r2SCAN run on intermetallic SrFeZnGa2 (P4/mmm, No. 123) finished: plasma frequency = 1.23 eV, rms Fermi velocity = 3.25 ×10⁵ m/s, resistivity times mean free path = 117 ×10⁻¹⁶ Ω m², lowest plasma frequency = 1.03 eV, highest plasma frequency = 1.32 eV, resistivity times mean free path along best axis = 104 ×10⁻¹⁶ Ω m²
r2SCAN run on Pd12Al3Sb (P4/mmm) finished: plasma frequency = 3.53 eV, rms Fermi velocity = 3.26 ×10⁵ m/s, resistivity times mean free path = 15.7 ×10⁻¹⁶ Ω m², lowest plasma frequency = 3.08 eV, highest plasma frequency = 3.73 eV, resistivity times mean free path along best axis = 14.5 ×10⁻¹⁶ Ω m²
r2SCAN run on La5Pt5Au2 (C2/m) finished: plasma frequency = 2.80 eV, rms Fermi velocity = 3.64 ×10⁵ m/s, resistivity times mean free path = 24.7 ×10⁻¹⁶ Ω m², lowest plasma frequency = 2.31 eV, highest plasma frequency = 3.06 eV, resistivity times mean free path along best axis = 21.6 ×10⁻¹⁶ Ω m²
r2SCAN run on yttrium indium germanide Y2In3Ge (Pmm2, No. 25) finished: plasma frequency = 3.94 eV, rms Fermi velocity = 6.13 ×10⁵ m/s, resistivity times mean free path = 20.5 ×10⁻¹⁶ Ω m², lowest plasma frequency = 3.77 eV, highest plasma frequency = 4.17 eV, resistivity times mean free path along best axis = 18.4 ×10⁻¹⁶ Ω m²
r2SCAN run on O3-NaS2Ti finished: plasma frequency = 1.66 eV, rms Fermi velocity = 2.74 ×10⁵ m/s, resistivity times mean free path = 50.2 ×10⁻¹⁶ Ω m², lowest plasma frequency = 0.06 eV, highest plasma frequency = 2.03 eV, resistivity times mean free path along best axis = 33.5 ×10⁻¹⁶ Ω m²
r2SCAN+U run on cerium rhodium bromide Ce4RhBr5 (C2/m, No. 12) finished: plasma frequency = 1.51 eV, rms Fermi velocity = 3.20 ×10⁵ m/s, resistivity times mean free path = 78.1 ×10⁻¹⁶ Ω m², lowest plasma frequency = 0.77 eV, highest plasma frequency = 2.30 eV, resistivity times mean free path along best axis = 39.2 ×10⁻¹⁶ Ω m²
r2SCAN run on ZrNiGe (Pnma) finished: plasma frequency = 1.19 eV, rms Fermi velocity = 2.37 ×10⁵ m/s, resistivity times mean free path = 92.2 ×10⁻¹⁶ Ω m², lowest plasma frequency = 0.94 eV, highest plasma frequency = 1.35 eV, resistivity times mean free path along best axis = 72.6 ×10⁻¹⁶ Ω m²
r2SCAN run on intermetallic YIn2Al (P4/mmm, No. 123) finished: plasma frequency = 6.30 eV, rms Fermi velocity = 8.74 ×10⁵ m/s, resistivity times mean free path = 11.9 ×10⁻¹⁶ Ω m², lowest plasma frequency = 5.96 eV, highest plasma frequency = 6.46 eV, resistivity times mean free path along best axis = 11.3 ×10⁻¹⁶ Ω m²
r2SCAN run on yttrium gold indium oxide Y4AuInO (Cmcm, No. 63) finished: plasma frequency = 1.27 eV, rms Fermi velocity = 2.36 ×10⁵ m/s, resistivity times mean free path = 81.6 ×10⁻¹⁶ Ω m², lowest plasma frequency = 1.05 eV, highest plasma frequency = 1.40 eV, resistivity times mean free path along best axis = 71.5 ×10⁻¹⁶ Ω m²
r2SCAN run on Sr2In3Ga4Al (P-4m2) finished: plasma frequency = 4.00 eV, rms Fermi velocity = 8.63 ×10⁵ m/s, resistivity times mean free path = 28.5 ×10⁻¹⁶ Ω m², lowest plasma frequency = 2.03 eV, highest plasma frequency = 4.68 eV, resistivity times mean free path along best axis = 21.3 ×10⁻¹⁶ Ω m²
r2SCAN run on titanium platinum nitride Ti2PtN (Cmcm, No. 63) finished: plasma frequency = 3.65 eV, rms Fermi velocity = 3.83 ×10⁵ m/s, resistivity times mean free path = 14.9 ×10⁻¹⁶ Ω m², lowest plasma frequency = 2.50 eV, highest plasma frequency = 4.17 eV, resistivity times mean free path along best axis = 12.0 ×10⁻¹⁶ Ω m²
r2SCAN run on intermetallic Mg3Ag6Al2 (P-1, No. 2) finished: plasma frequency = 5.61 eV, rms Fermi velocity = 9.32 ×10⁵ m/s, resistivity times mean free path = 15.6 ×10⁻¹⁶ Ω m², lowest plasma frequency = 4.93 eV, highest plasma frequency = 6.19 eV, resistivity times mean free path along best axis = 13.0 ×10⁻¹⁶ Ω m²
r2SCAN+rVV10 run on Mg4In3Bi2 (P-1) finished: plasma frequency = 5.40 eV, rms Fermi velocity = 8.49 ×10⁵ m/s, resistivity times mean free path = 15.4 ×10⁻¹⁶ Ω m², lowest plasma frequency = 4.73 eV, highest plasma frequency = 5.81 eV, resistivity times mean free path along best axis = 13.9 ×10⁻¹⁶ Ω m²
r2SCAN run on AsNNiNp (P4/nmm, No. 129) finished: plasma frequency = 2.60 eV, rms Fermi velocity = 2.50 ×10⁵ m/s, resistivity times mean free path = 20.5 ×10⁻¹⁶ Ω m², lowest plasma frequency = 0.56 eV, highest plasma frequency = 3.16 eV, resistivity times mean free path along best axis = 14.0 ×10⁻¹⁶ Ω m²
r2SCAN run on intermetallic YScZn3 (C2/m, No. 12) finished: plasma frequency = 2.73 eV, rms Fermi velocity = 3.78 ×10⁵ m/s, resistivity times mean free path = 25.7 ×10⁻¹⁶ Ω m², lowest plasma frequency = 2.04 eV, highest plasma frequency = 3.29 eV, resistivity times mean free path along best axis = 17.5 ×10⁻¹⁶ Ω m²
r2SCAN run on LaMgGa (P-62m) finished: plasma frequency = 1.07 eV, rms Fermi velocity = 2.92 ×10⁵ m/s, resistivity times mean free path = 135 ×10⁻¹⁶ Ω m², lowest plasma frequency = 0.90 eV, highest plasma frequency = 1.34 eV, resistivity times mean free path along best axis = 88.2 ×10⁻¹⁶ Ω m²